First-principles data

AgSr2LaSe4 (space group P2/m) was studied in r2SCAN+SOC, where its energy of formation equals -1.9 eV per atom.

Within r2SCAN+SOC, InGa3PSb3 (space group P3m1) is found to have an energy of formation of -0.2 eV per atom.

Ga5AlSb6 (space group C222) was studied in LDA (remark: doubtful: it includes the strain energy of another functional's geometry), where its energy of formation equals -0.1 eV per atom.

Within PBEsol, Ti4GaSi (space group I422) is found to have an energy of formation of -0.5 eV per atom.

Within PBEsol, CsRbGa2O4 (space group I-4) is found to have an energy of formation of -1.8 eV per atom.

Hf5Zr3S4 (space group Cm) was studied in PET-OMat-S (machine-learned potential), where its energy of formation equals -1.0 eV per atom.

Y2Zn3Al (space group Cm) was studied in PBEsol, where its energy of formation equals -0.5 eV per atom.

Within r2SCAN+D3(BJ)-ATM+SOC, Zr3CuZn2 (space group P4mm) is found to have an energy of formation of -0.2 eV per atom.

InBPSb (space group R3m) was studied in HSE06, where its energy of formation equals 0.2 eV per atom.

LiAlSe2 (space group P-3m1) was studied in LDA, where its energy of formation equals -1.1 eV per atom.

BaSrPb (space group F-43m) was studied in LDA, where its energy of formation equals -0.5 eV per atom.

NaBC (space group P63/mmc) was studied in HSE06 (remark: doubtful: it includes the strain energy of another functional's geometry), where its energy of formation equals -0.1 eV per atom.

BeZnCd4S6 (space group Cm) was studied in HSE06, where its energy of formation equals -0.9 eV per atom.

Measurements on HfB2 (P6/mmm) find a formation enthalpy of -80 kcal/mol (298 K). AlB2-type HfB2 (space group P6/mmm) was studied in HSE06 (remark: doubtful: it includes the strain energy of another functional's geometry), where its energy of formation equals -1.1 eV per atom.

Within MS-B86bl, Ag4Au4Ge (space group I4/mmm) is found to have an energy of formation of 0.0 eV per atom.

Within TM, HfGa2Al3 (space group P-4m2) is found to have an energy of formation of -0.2 eV per atom.